Simulation summary

Crystal & Symmetry & System & Functional & Remark & Result \\
\hline
Al2 Ga1 N4 Sc1 & No. 156 & - & PET-OMat-S (machine-learned potential) & - & average volume per atom 11.9 Å³ per atom \\
BaAlGaSe4 & Ama2 & +3% uniaxial strain along [001] & r2SCAN & - & energy difference ΔE with respect to the unstrained lattice 5.992 meV/atom; axial stress under uniaxial loading (tensile positive) 2.208 GPa \\
Ac1 Ca1 Ga1 O4 & No. 107 & - & r2SCAN & - & min. optical phonon freq. at Γ (imag. as negative) 95.34 cm^-1; one-third of the trace of the high-frequency dielectric tensor 4.052; polarization-averaged long-wavelength refractive index 2.013; birefringence Δn (ne − no) 0.010 \\
Br5 Cl1 Cs2 Ru1 & No. 107 & - & mBEEF & - & calculated band gap Eg 0.42 eV \\
ordered Cd0.5Zn0.5S & No. 160 & - & PET-OMat-S (machine-learned potential) & - & average volume per atom 23.1 Å³ per atom \\
In5N2PSbAs & Cm & - & SG4 & - & electronic density of states near the Fermi level (within about 0.4 eV) 0.152 states/eV per atom \\
Au1 Mg4 Pd2 Rh1 & No. 166 & -1% uniaxial strain parallel to [0001] & HSE06 & - & calculated band gap Eg 0.00 eV \\
Al3 As1 Ga2 N4 & No. 160 & - & SevenNet-l3i5 (machine-learned potential) & doubtful: it relaxed to a cell whose proportions differ from the given one's by over 8% & bulk modulus K 125 GPa \\